Formula & Symmetry & Case & Theory & Remark & Result \\
\hline
Ca-Ir-Pt compound Ca4IrPt & C2/c & (001) slab, film thickness 7.8 Å & PBEsol & - & work function 3.03 eV \\
PdAgZn2 & Fm-3m & (110) surface, 8.7 Å film & PBEsol & doubtful & density of states within about 0.2 eV of the Fermi energy 0.343 states/eV per atom \\
yttrium iron gallium carbide (YFe2Ga2C) & P4/mmm & neutral C-on-Ga antisite defect (CGa), 24-atom supercell, referenced to the pure elements & MACE-MPA-0 (machine-learned potential) & - & defect formation energy 2.13 eV \\
α-AgVO3(001) slab & - & film thickness 7.9 Å & r2SCAN & - & ionisation energy 6.91 eV \\